First-principles data

Formula; Space group; Theory; Result
ordered ScIn0.5Al0.5O3; R3, #146; PBE; calculated bandgap 3.4 eV
ordered WZrSe3.5Te0.5; P3m1, #156; vdW-DF-C09; near-Fermi-level density of states (DOS, window half-width ≈ 0.4 eV) 0.261 states/eV per atom